elemental tantalum in Im-3m, Ta-site Rh impurity at the edge dislocation (b = 1/2⟨111⟩), Burgers vector 1/2⟨111⟩, line along ⟨112⟩, glide plane (110), one defect per 8.0 Å of line; DFT-PBEsol; d_NN(Rh) in the bulk: 2.81 Å; Löwdin atomic charge on Rh (bulk): 0.26 e
molybdenum in Im-3m, Mo-site Rh impurity at the edge dislocation (b = 1/2⟨111⟩), Burgers vector 1/2⟨111⟩, line along ⟨112⟩, glide plane (110), one defect per 7.7 Å of line; DFT-PBEsol; shortest interatomic distance to Rh at the core: 2.48 Å; Loewdin partial charge of the rhodium atom at the dislocation core: 0.17 e; distance of the lowest-energy site from the dislocation core centre: 0.8 Å; Voronoi excess volume of its most favourable core site before segregation: -3.3 %